We ran r2SCAN on a neutral niobium vacancy defect (next to 4 S and 3 Se) in a sheet of PdNb2S3Se3 (supercell size: 27 atoms) (remark: doubtful) and found that its work function is 5.19 eV.
We ran PBEsol on the (010) facet of CoPtSi2 in Pmc2_1 (11.8 Å thick film) and found that its work function is 4.79 eV.
When the (010) facet of TiSi (titanium monosilicide) in Cmmm (8.2 Å thick film) is calculated with PBE, the work function is 3.58 eV.
When the (010) facet of TiTaGe2 in Amm2 (6.0 Å thick film) is calculated with PBEsol, the work function is 3.89 eV.
We ran PBE+D3 on As substituting for Te in a sheet of Sb2Se2Te (25% As) and found that its work function is 5.41 eV.
We ran PBE+D3(BJ) on the (11-20) facet of ZnSiP2 (zinc silicon phosphide) in P3m1 (5.6 Å thick film) and found that its work function is 5.50 eV.
When the (010) facet of W2MoGeSi5 in Cm (9.1 Å thick film) is calculated with PBE, the work function is 4.33 eV.
We ran LDA on Br substituting for S in a sheet of Al2SeS (1 in 8) (remark: doubtful) and found that its work function is 4.03 eV.
When the (11-20) facet of AgAl in P-6m2 (8.8 Å thick film) is calculated with PBE, the work function is 4.08 eV.
We ran AM05 on the (010) facet of ordered W0.5Mo0.5Ge0.5Si1.5 in Amm2 (4.6 Å thick film) and found that its work function is 4.28 eV.
We ran r2SCAN+D3(BJ) on a sheet of NbZrS2Te2 in P2/m (2 layers) and found that its work function is 4.89 eV.
When the (001) surface of HfNb2CN2 in Immm (14.1 Å film) is calculated with PBEsol, the work function is 3.36 eV.